{"compound": "BHCl2* → BCl2* + H* on Mo(111)", "method": "harmonic transition-state theory on rev-vdW-DF2", "remark": "this method missed its lab check on barriers; further bonds break past the saddle", "log10 of the forward rate constant in s⁻¹ (200 °C)": 6.3, "log10 of the forward rate constant in s⁻¹ (300 °C)": 7.5, "log10 of the forward rate constant in s⁻¹ (400 °C)": 8.3, "log10 of the backward rate constant in s⁻¹ (300 °C, per site at unit coverages)": 9.8, "log10 of the reaction probability per collision from the gas (300 °C)": 0.0}
{"compound": "CH2NH* → CH2* + NH* on Rh(111)", "method": "harmonic transition-state theory on optB88-vdW//rev-vdW-DF2", "remark": "the same calculation in rev-vdW-DF2 missed its lab check on barriers", "log10 of the forward rate constant in s⁻¹ (200 °C)": 0.2, "log10 of the forward rate constant in s⁻¹ (300 °C)": 2.6, "log10 of the forward rate constant in s⁻¹ (400 °C)": 4.3, "log10 of the backward rate constant in s⁻¹ (300 °C, per site at unit coverages)": -0.4, "log10 of the reaction probability per collision from the gas (300 °C)": -1.2}
{"compound": "CH2NH2* → CHNH2* + H* on Ru(0001)", "method": "harmonic transition-state theory on optB88-vdW//rev-vdW-DF2", "remark": "the same calculation in rev-vdW-DF2 missed its lab check on barriers", "log10 of the forward rate constant in s⁻¹ (200 °C)": 10.3, "log10 of the forward rate constant in s⁻¹ (300 °C)": 10.7, "log10 of the forward rate constant in s⁻¹ (400 °C)": 11.1, "log10 of the backward rate constant in s⁻¹ (300 °C, per site at unit coverages)": 8.1}
{"compound": "the reaction CH3CH2CH2* → CH3CHCH2* + H* on Ni-terminated δ-Ni2Si(100) (axes b < a < c)", "method": "harmonic transition-state theory on optB88-vdW//rev-vdW-DF2", "remark": "the same calculation in rev-vdW-DF2 missed its lab check on barriers", "log10 of the forward rate constant in s⁻¹ (200 °C)": 11.5, "log10 of the forward rate constant in s⁻¹ (300 °C)": 11.8, "log10 of the forward rate constant in s⁻¹ (400 °C)": 12.0, "log10 of the backward rate constant in s⁻¹ (300 °C, per site at unit coverages)": 8.5}